Simulation summary

[vdW-DF2] Pd5 Zn1 in C2/m: mean density of states in a window of roughly ±0.4 eV centred on EF = 1.333 states/eV per atom